First-principles data

r2SCAN predicts that AgP2 in P21/c (at 300 K) has a frequency at 50% cumulative lattice thermal conductivity for 100 nm grains of 43 cm⁻¹ and a frequency at 90% cumulative lattice thermal conductivity for 100 nm grains of 254 cm⁻¹.
r2SCAN+rVV10 gives HgCd2S3 in Cc (at 300 K) a frequency at 50% cumulative lattice thermal conductivity for 100 nm grains of 48 cm⁻¹ and a frequency at 90% cumulative lattice thermal conductivity for 100 nm grains of 111 cm⁻¹.
r2SCAN gives cubic CoMnCr$_{4}$S$_{8}$ in F-43m, No. 216 (at 300 K) a frequency at 50% cumulative lattice thermal conductivity for 100 nm grains of 86 cm⁻¹ and a frequency at 90% cumulative lattice thermal conductivity for 100 nm grains of 199 cm⁻¹.
r2SCAN+rVV10 gives monoclinic Al$_{2}$Te$_{5}$ in C2/m, No. 12 (at 300 K) a frequency at 50% cumulative lattice thermal conductivity for 100 nm grains of 49 cm⁻¹ and a frequency at 90% cumulative lattice thermal conductivity for 100 nm grains of 127 cm⁻¹.
r2SCAN gives rhombohedral Y$_{6}$RuO$_{12}$ in R-3, No. 148 (at 300 K) a frequency at 50% cumulative lattice thermal conductivity for 100 nm grains of 71 cm⁻¹ and a frequency at 90% cumulative lattice thermal conductivity for 100 nm grains of 231 cm⁻¹.
r2SCAN predicts that orthorhombic NaGe$_{2}$N$_{3}$ in Cmc2$_{1}$, No. 36 (at 600 K) has a frequency at 50% cumulative lattice thermal conductivity for 100 nm grains of 108 cm⁻¹ and a frequency at 90% cumulative lattice thermal conductivity for 100 nm grains of 265 cm⁻¹.
r2SCAN+U predicts that orthorhombic Y$_{2}$FeSbO$_{7}$ in Imma, No. 74 (at 300 K) has a frequency at 50% cumulative lattice thermal conductivity for 100 nm grains of 82 cm⁻¹ and a frequency at 90% cumulative lattice thermal conductivity for 100 nm grains of 370 cm⁻¹.
r2SCAN gives monoclinic Cu$_{2}$In$_{2}$SiS$_{6}$ in Cc, No. 9 (at 300 K) a frequency at 50% cumulative lattice thermal conductivity for 100 nm grains of 32 cm⁻¹ and a frequency at 90% cumulative lattice thermal conductivity for 100 nm grains of 72 cm⁻¹.
r2SCAN predicts that orthorhombic Ga$_{2}$Al$_{2}$As$_{2}$O$_{9}$ in Pbam, No. 55 (at 600 K) has a frequency at 50% cumulative lattice thermal conductivity for 100 nm grains of 73 cm⁻¹ and a frequency at 90% cumulative lattice thermal conductivity for 100 nm grains of 500 cm⁻¹.
r2SCAN+U gives TiV3O8 in P1 (at 300 K) a frequency at 50% cumulative lattice thermal conductivity for 100 nm grains of 107 cm⁻¹ and a frequency at 90% cumulative lattice thermal conductivity for 100 nm grains of 313 cm⁻¹.
r2SCAN+U predicts that monoclinic FeNbO$_{4}$ in P2/c, No. 13 (at 300 K) has a frequency at 50% cumulative lattice thermal conductivity for 100 nm grains of 113 cm⁻¹ and a frequency at 90% cumulative lattice thermal conductivity for 100 nm grains of 306 cm⁻¹.
r2SCAN gives YAB (YAl3(BO3)4) in R32 (at 300 K) a frequency at 50% cumulative lattice thermal conductivity for 100 nm grains of 145 cm⁻¹ and a frequency at 90% cumulative lattice thermal conductivity for 100 nm grains of 328 cm⁻¹.